Within HSE06, an interstitial H atom (H_i) in theta-Al2O3 (C2/m, #12) (net magnetization 1 μB (q = 0), 0 μB (q = -1)) (remark: one charge is never the lowest (negative U)) is found to have a ΔQ (0/-1) of 1.68 amu^½ Å and a ΔR_max between charge states 0 and -1 of 0.37 Å.